Simulation summary

compound; space group; case; method; remark; result
trigonal Pd2Ge; P31m, #157; Bi_Ge center (site 1 of 2), substituted fraction x = 1/9; r²SCAN; -; density of states within about 0.4 eV of the Fermi level 0.207 states/eV per atom
ScZnGaAl; Pmmm; -; r²SCAN; -; density of states within about 0.4 eV of the Fermi level 0.293 states/eV per atom
Sr2RhZn; R3m; neutral Sr vacancy (site 2 of 2), 28-atom cell; HSE; -; density of states within about 0.4 eV of the Fermi level 0.496 states/eV per atom
keithconnite (Pd20Te7); -; Mo_Pd center (site 1 of 4), substituted fraction x = 1/20; DFT-LDA; -; density of states within about 0.4 eV of the Fermi level 0.529 states/eV per atom
monoclinic Y2HfAs3; C2/m, #12; -; r²SCAN; -; density of states within about 0.4 eV of the Fermi level 0.265 states/eV per atom
trigonal Ta7BiGa4C4; P-3m1, #164; widely separated impurity pair; HSE; -; density of states within about 0.4 eV of the Fermi level 0.312 states/eV per atom
orthorhombic Mg2AuZn3; Fmmm, #69; -; HSE; -; density of states within about 0.4 eV of the Fermi level 0.241 states/eV per atom
gamma-Ti3O5; -; Cd_Ti center (site 1 of 2), substituted fraction x = 1/12; GGA-PBEsol; -; density of states within about 0.4 eV of the Fermi level 0.624 states/eV per atom
Ge2SbTeSe2; Pm; -; rVV10; -; "density of states within about 0.4 eV of the Fermi level 0.250 states/eV per atom; energy of mixing from Ge2SbSe3 and Ge2SbTe3 in the P21/m structure 12.93 meV/atom"
cubic VMnFeCo; F-43m, #216; neutral Vac_Co center, 32-atom host supercell; GGA-PBEsol; doubtful; "density of states within about 0.4 eV of the Fermi level 0.726 states/eV per atom; spin polarisation near the Fermi level -18.80 %; net spin moment of the cell 36.33 μB; largest spin moment on one atom 2.249 μB"
L12 Pt3Sn; Pm-3m; Be substituting for Pt, 16.7% Be; GGA-PBEsol; -; density of states within about 0.4 eV of the Fermi level 0.472 states/eV per atom
orthorhombic FeCo2Ge2; Pmma, #51; Au_Co center (11-fold site), substituted fraction x = 1/12; GGA-PBEsol; doubtful: it relaxed to a cell whose proportions differ from the given one's by over 8%; "density of states within about 0.4 eV of the Fermi level 0.830 states/eV per atom; spin polarisation near the Fermi level -29.59 %; net spin moment of the cell 15.31 μB; largest spin moment on one atom 2.329 μB"